* gaseous CuF2, name: copper difluoride: binary-encounter-Bethe (BEB) theory on Hartree-Fock orbitals with an ωB97M-V threshold (remark: not checked against measurements; Hartree-Fock's electronic state may differ from DFT's) total electron-impact ionization cross section at 200 eV 4.69 Å², total electron-impact ionization cross section at 500 eV 3.33 Å², total electron-impact ionization cross section at 1000 eV 2.21 Å²
* amorphous SiO2 with 4.1 OH per nm², reaction O-H* + HfCp2Cl2 → O-Hf(C5H5)2Cl* + HCl (HfCp2Cl2 = dichlorobis(cyclopentadienyl)hafnium) at a full inhibitor layer of (dimethylamino)trimethylsilane (bound by SiMe3(NMe2) + H* → SiC3H9* + C2H7N; 2.8 per nm²), less one molecule per cell,, 1.45 nm² cell: ωB97M-V//r2SCAN+rVV10 (remark: not checked against measurements; one patch of a glass that a learned potential made; the slab has a lower form) apparent activation energy relative to the separated reactants 0.57 eV, activation barrier from the adsorbed state 1.56 eV, TS energy on the inhibited surface relative to that on the uninhibited surface, each at its best site 1.01 eV, final-state energy with products adsorbed, relative to reactants at infinite separation 0.44 eV, overall energy change of reaction from isolated reactants to isolated products 0.82 eV
* gas-phase dissociation GeMe2Cl⁻ → GeMe2 + Cl⁻: ωB97M-V//ωB97X-D3(BJ) (remark: not checked against measurements; a structure keeps a stray imaginary mode) reaction energy for dissociation at 0 K 1.57 eV
* B1 MgO, B_Mg defect, charge -1, B relaxed off the site: r2SCAN + T-matrix (remark: not checked against measurements; the defect's scattering is probably a little low; a weak resonance can come from the cell's size) phonon-scattering resonance frequency f_res 4.7 THz
* (2×1)-reconstructed Si(100) surface with each dimer atom capped by a single H, band of the Si-Cl stretch of Cl bonded to Si (mixed with the Si-Si stretch of Si bonded to three Cl and Si; one mode per cell) at the reacting site after the step Si-H* + SiCl4 → Si-SiCl3* + HCl, 1.2 nm² cell: r2SCAN+rVV10 (remark: the product may have lower forms) average interatomic distance in the bonds that stretch 2.052 Å, k∥ (Cartesian, interatomic, along the bond) 14.2 eV/Å², share of the assigned vibration in the band 50 %
* pristine am-InGaZnO4 surface, O atom (bonded to N) of intact adsorbed N2O, coverage 0.86 per nm²: r2SCAN ΔSCF on r2SCAN+rVV10 geometries (remark: its lab check passed, but had no case like this; one small patch, and a learned potential made the glass) initial-state contribution to the O 1s core-level shift relative to the substrate peak 4.05 eV
* 2-atom Al cluster on Ru(0001), with a full layer of H in fcc hollows, lowest form found, unreacted with the surface: r2SCAN+rVV10 (remark: this method missed its lab check; rests on an intact structure that is metastable against reacting with the surface) binding energy per atom relative to isolated adatoms (positive = bound) 0.38 eV, energy required to detach a single atom from the cluster onto the bare surface as an isolated adatom 0.77 eV, excess energy per atom relative to the bulk metal 0.34 eV, E_bind per atom, free-atom reference (positive = stable) 3.39 eV
* 4H-SiC (space group P63mc), Se on C's site, 4H polytype, hexagonal (h) C site, charge +2, no free-carrier scattering, 1e20 defects/cm³: HSE06 (partly with r2SCAN force constants) + T-matrix and Boltzmann transport (remark: the same calculation in r2SCAN missed its lab check on dopants that give free carriers; the defect's scattering is probably a little low) in-plane (⊥ c) lattice thermal conductivity at 300 K 193 W/(m·K), κL ∥ c at 300 K 170 W/(m·K)
* bare tungsten(110), reaction [CH2O]* + HfCp2Me2 → Me* + [CH2O]Hf(C5H5)2Me* (HfCp2Me2 = bis(cyclopentadienyl)dimethylhafnium) at a full inhibitor layer of trimethoxy(propyl)silane (bound by Si(nPr)(OMe)3 → SiC5H13O2* + CH2O* + ½ H2; 2.0 per nm²), 1.48 nm² cell, gas at 10 Pa: transition-state theory on rev-vdW-DF2//r2SCAN+rVV10 (remark: not checked against measurements; an unconfirmed saddle; the product can fall back, so it assumes a further step that takes 1 s; with estimated vibrations) log10 of the net turnover frequency in s⁻¹ at 150 °C, neglecting competing reactions -21.6, log10 of the net turnover frequency in s⁻¹ at 250 °C, neglecting competing reactions -20.6, log10 of the net turnover frequency in s⁻¹ at 350 °C, neglecting competing reactions -19.9
* gaseous WF5(OSiMe3), name: pentafluoro(trimethylsiloxo)tungsten: ωB97M-V//ωB97X-D3(BJ) W 5d character of the added electron's orbital in the geometry-optimised anion 66 %, F 2p character of the added electron's orbital in the geometry-optimised anion 27 %, weight of the relaxed anion's excess-electron orbital outside the span of the occupied free-atom shells 7 %, root-mean-square orbital radius r_rms of the excess electron (relaxed anion) 1.3 Å
* the gas-phase reaction GaHBr2 → GaHBr + Br: ωB97M-V//PBE0-D3(BJ) (remark: not checked against measurements) BDE at 298 K 352.5 kJ/mol, reaction free energy at 298 K and 1 bar 312 kJ/mol, reaction free energy at 500 K and 1 bar 284 kJ/mol, reaction free energy at 700 K and 1 bar 256 kJ/mol
* hydroxylated α-Al2O3(0001), with 15.3 bridging OH per nm², F atom (bonded to Nb; accepting an H bond from O; one of 5 alike) of intact adsorbed NbF5, coverage 0.73 per nm²: HSE06 ΔSCF on r2SCAN+rVV10 geometries (remark: its lab check passed, but had no case like this; a bond of the surface opens; less sure, as electrons probably drifted into a level that the hole pulls down) F 1s BE (vs. E_vac of the adsorbate-free surface, one-point calibration to experiment) 690.09 eV
* amorphous In2O3, O atom (bonded to 4 In; 3.29 Å from the defect) at an O vacancy holding two H (charge +2; as one H on metal and a hydroxyl; the missing O was bonded to 4 In; nearest metals In at 2.1 Å, In at 2.5 Å, In at 2.8 Å, In at 2.9 Å and In at 3.5 Å): LAK on r2SCAN geometries (remark: such values missed their lab check; a learned potential made the glass) ¹⁷O quadrupole coupling C_Q (eQV_zz/h) -2.11 MHz
* O vacancy in amorphous In–Ga–O with a cation ratio In:Ga of 1:5, 180-atom sample no. 2: HSE06 (remark: a learned potential made the glass; not checked against measurements) effective long-range hopping barrier with the deepest site as energy zero, charge +2 1.45 eV
* gas-phase reaction GeH3(SMe) → GeH2 + MeSH: PBE0-D3(BJ) absolute wavenumber of the transition state's imaginary normal mode 1002 cm-1, internuclear distance of the partially broken Ge-H bond in the activated complex 1.630 Å, internuclear distance of the partially broken Ge-S bond in the activated complex 2.475 Å, RTS(S-H) for bond formation 1.719 Å
* Cu (space group Fm-3m, no. 225), Hf substituting for Cu at the unstable stacking fault for 1/6[11-2] slip on (111): r2SCAN net atomic charge of Hf from Bader analysis, site nearest the fault plane 1.56 e, distance between hafnium and its closest atom, for Hf on the site nearest the fault plane 2.582 Å, Q_Bader(Hf), far from the fault 1.55 e, Hf nearest-neighbour distance far from the fault plane 2.607 Å, relaxation volume far from the fault 10.8 Å^3
* amorphous SiO2 with one OH group to six Si (modelled as Si36O75H6), reaction Si-OH + H2O → Si-OH + H2O of one molecule with one Si-OH bond, at one 1.62 Å bond picked as typical, with the attacked Si bonded to 4 O, and the leaving O to 1 H and 1 Si at an angle of 118° to the bond, at the transition state: r2SCAN+rVV10 (remark: the glass is a bond-switching model; the highest of 2 saddles) imaginary frequency (rest of the glass fixed) 598 cm-1, distance of the departing oxygen atom from the attacked silicon atom 1.76 Å, separation between the Si under attack and the incoming molecule's O 1.96 Å, interatomic distance between the reacting molecule's O and the migrating H 1.41 Å, leaving O–transferred H separation 1.08 Å
* the reactant complex of the gas-phase reaction HfI4 + Si(OH)(NH2)3 → Hf(OSi(NH2)3)I3 + HI, singlet; second reactant: a molecular model of a silanol on nitride; surface modeled: silicon nitride: PBE0-D3(BJ)//ωB97X-D3(BJ) (remark: not checked against measurements) enthalpy change from the free reactants at 298 K -133.4 kJ/mol
* regular Hf-O bond near the interface of orthorhombic Hf0.5Zr0.5O2(100) on amorphous SiO2, 0.2 Å into the orthorhombic Hf0.5Zr0.5O2 from interface 1, total charge 0, reaction: among the atoms of Hf-O + H2O, a step that breaks Hf-O, O-Si and O-H and forms O-H: HSE06 (remark: one path at one site in one model; not checked against measurements) ΔE_rxn 0.27 eV
* gaseous InMe3(SMe2), name: (dimethyl sulfide)trimethylindium: PBE0-D3(BJ)//ωB97X-D3(BJ) (remark: not checked against measurements; the ion is at best metastable; a dipole-bound anion wouldn't show in this basis) EA (adiabatic, anion made up of loosely associated fragments) -0.07 eV
* perovskite NdLuO3, stress-free, space group Pnma, pseudocubic axes a ≤ b ≤ c: LDA (remark: this method missed its lab check) unit-cell edge length a 4.069 Å, b-axis lattice constant 4.069 Å, unit-cell edge length c 4.073 Å, volume per formula unit 67.39 Å^3
* gaseous RhCl2(NH2), name: amidodichlororhodium: ωB97M-V//ωB97X-D3(BJ) (remark: a ground state's spin is unsure) singlet–triplet electronic energy gap (ET − ES) -0.02 eV
* gaseous FeS, name: iron monosulfide: binary-encounter-Bethe (BEB) theory on Hartree-Fock orbitals with an ωB97M-V threshold (remark: not checked against measurements; Hartree-Fock's electronic state may differ from DFT's) peak value of the total electron ionisation cross-section Q_ion 6.86 Å², E(σ_max) for electron-impact ionization 62 eV
* amorphous indium-gallium oxide (3:1 In:Ga), In atom (bonded to 6 O; 3.95 Å from the defect) at an O vacancy (charge +2; the missing O was bonded to 3 In; nearest metals In at 2.3 Å, In at 2.4 Å, In at 2.5 Å, In at 2.8 Å and Ga at 3.7 Å): LAK on r2SCAN geometries (remark: such values missed their lab check, which had only other elements; a learned potential made the glass; the sign means little, as η is near 1) ¹¹⁵In quadrupolar coupling constant C_Q -104 MHz